formula  symmetry  case  observed  functional  remark  electron affinity (EA) [eV]
SnPtO4  C2/m  sheet, 2 layers  -  optB86b-vdW  -  5.31
CdCo2F6  P-31m  (10-11) surface, 13.2 Å film  -  r2SCAN  -  4.14
orthorhombic MoSTe  No. 44  atomically thin sheet, 1L nanosheet  -  r2SCAN+rVV10  -  4.07
(010) monoclinic RbBr2Cl surface  No. 8  thickness t = 7.7 Å  -  r2SCAN  -  3.87
CdZn3Te4  R3m  (11-20) surface, 10.9 Å film  -  HISS  -  3.26
(10-10) rhombohedral NiRhF6 surface  No. 148  thickness t = 5.7 Å  -  HSE06  doubtful: this k-mesh is coarse for a metal  7.52
(100) monoclinic Ga4Al2AsSb5 surface  No. 5  thickness t = 12.8 Å  -  HSE06  -  4.01
(010) monoclinic Cu2HgGeS3Se surface  No. 8  thickness t = 7.8 Å  -  HISS  -  4.30
PbSnS2  C2/m  (010) surface, 4.1 Å film  -  HSE06  -  3.08
HfTiPt2Se8  -  Nb replacing Pt (Nb_Pt) (site 1 of 2) in a sheet, 1 out of 4  -  PBEsol  -  4.95
KLi2SbSe4  I-42m  (100) surface, 10.5 Å film  -  mBEEF  -  4.25
Ca3CrN3  Cmcm  (001) surface, 7.5 Å film  -  r2SCAN+rVV10  -  2.76
In4PAs3  Cm  (010) surface, 10.7 Å film  -  r2SCAN  -  4.09
Bi2Sb2Se3Te3  -  S replacing Se (S_Se) (3-fold site) in a sheet, 1 out of 6  -  PBEsol  doubtful  4.98
(010) monoclinic In3Ga2P2As3 surface  No. 8  thickness t = 6.2 Å  -  r2SCAN+D3(BJ)-ATM  -  4.58
(010) monoclinic Cs4RhO4 surface  No. 12  thickness t = 6.6 Å  -  PBEsol  -  1.17
(110) cubic KNa2Sb surface  No. 225  thickness t = 13.6 Å  KNa2Sb (cubic, Fm-3m): electron affinity 1 eV (p-type photocathode)  HISS  -  2.41
(11-20) trigonal Li2Nb2Se3S surface  No. 156  thickness t = 8.6 Å  -  vdW-DF3-opt2  -  4.47
RbBS3  P21/c  (001) surface, 5.6 Å film  -  PBEsol  -  2.65
(100) orthorhombic GaAl4PSb4 surface  No. 44  thickness t = 8.5 Å  -  WC  -  3.99
LiFeO3  Pnna  (100) surface, 9.5 Å film  -  HSE06  not the ground state  6.87
BeCd2O3  Cmc21  (110) surface, 15.0 Å film  -  PBEsol  -  5.17
(010) monoclinic Bi3AsSe3 surface  No. 11  thickness t = 10.5 Å  -  HSE12s  -  4.60
(010) orthorhombic BaSnS3 surface  No. 62  thickness t = 3.9 Å  -  HSE06  -  3.25
(010) orthorhombic FrAgS surface  No. 63  thickness t = 13.7 Å  -  HSE12  -  1.81
(100) monoclinic AgPb2ClBr4 surface  No. 12  thickness t = 11.9 Å  -  PBEsol  -  4.44
(010) orthorhombic CaAg2GeF8 surface  No. 65  thickness t = 11.4 Å  -  PBEsol+D3  -  4.50
Ga2TeS  -  atomically thin sheet  -  PBEsol  -  4.18
FeF2  C2/m  (110) surface, 3.7 Å film  -  HSE06  not the ground state  4.36
(100) orthorhombic ScAlTa2O8 surface  No. 65  thickness t = 9.7 Å  -  PBEsol  -  6.09
(100) tetragonal KAg2VO4 surface  No. 121  thickness t = 8.7 Å  -  LDA  -  4.63
Ga3NP2  I-4m2  (100) surface, 5.5 Å film  -  PBEsol+D3  -  4.68